DFT results

## Y2ScHfP4 (space group P2/m)
r²SCAN results
bulk modulus: 108 GPa

## monoclinic MgSc$_2$Zr$_3$N$_6$ (space group C2/m)
r²SCAN results
bulk modulus: 223 GPa

## monoclinic HfPdZn$_{11}$ (space group C2/m)
r²SCAN results
bulk modulus: 114 GPa

## NaCdSbS3 (space group C2/c)
r²SCAN results
bulk modulus: 23 GPa

## monoclinic SnSi(PO$_4$)$_2$ (space group C2/m)
r²SCAN results
bulk modulus: 97 GPa

## hexagonal Ti$_5$GaSb$_3$ (space group P6$_3$/mcm)
r²SCAN results
bulk modulus: 124 GPa

## rhombohedral Y$_2$Zn$_{12}$Al$_5$ (space group R$\bar{3}$m)
r²SCAN results
bulk modulus: 90 GPa

## NbCuGa2 (space group P4/mmm)
r²SCAN results
bulk modulus: 152 GPa